With DFT (r2SCAN), we obtain for a (100)-oriented surface of tetragonal O4 Ru1 Ta1 (No. 109) a surface energy per unit area of 1.19 J m-2. Calculations on a (041)-oriented surface of orthorhombic Co1 Zr3 (No. 63) with DFT (r2SCAN) yield a surface energy per unit area of 1.74 J m-2. With DFT (r2SCAN), we obtain for a (10-12)-oriented surface of hexagonal Ge3 Nb2 Ti3 (No. 193) a surface energy per unit area of 1.89 J m-2. Calculations on a (010)-oriented surface of orthorhombic As1 Mn3 (No. 63) with DFT (r2SCAN) yield a surface energy per unit area of 0.88 J m-2. With r2SCAN+rVV10, we obtain for the (110) surface of NaAu4F5 (I4/m) (remark: perhaps lowered by a distortion) a surface energy per unit area of 0.34 J m-2. Calculations on a (11-26)-oriented surface of rhombohedral Ba1 Ga2 Ge2 Li2 (No. 166) with DFT (r2SCAN) yield a surface energy per unit area of 0.69 J m-2. Calculations on the (110) surface of TeBrCl (P21/c) with r2SCAN+rVV10 yield a surface energy per unit area of 0.20 J m-2. Calculations on a (100)-oriented surface of cubic Pb1 Pt1 Zr1 (No. 216) with DFT (r2SCAN) (remark: may be polar) yield a surface energy per unit area of 1.83 J m-2.